DFT results

When WS₂ [P-62c, #190] is calculated with DD-r²SCANH with spin-orbit coupling, the calculated band gap Eg is 1.78 eV. Experiment gives WS2 (2H, P63/mmc) a band gap of 1.4 eV (bulk, indirect).
We ran r²SCAN+D4 on CdGaBiSe [P6₃mc, #186] and found that its calculated band gap Eg is 0.00 eV.
When Li₂Cu₂O₃ [Ama2, #40] is calculated with DFT-r2SCAN, the calculated band gap Eg is 0.00 eV.
When Ca₃O₂ [P4/nmm, #129] is calculated with DFT-r2SCAN, the calculated band gap Eg is 0.00 eV.
When LiGa₂SbSe₂ [I-4m2, #119] is calculated with DFT-HSE06, the calculated band gap Eg is 0.91 eV.
When La2MgS4 [I-42d] is calculated with r²SCAN+rVV10, the calculated band gap Eg is 2.42 eV.
We ran r²SCAN+U on FeIn₂GaAlO₆N [P6₃mc, #186] and found that its calculated band gap Eg is 1.62 eV.
We ran r²SCAN+U on CuPdO2 [P2/m] and found that its calculated band gap Eg is 0.14 eV.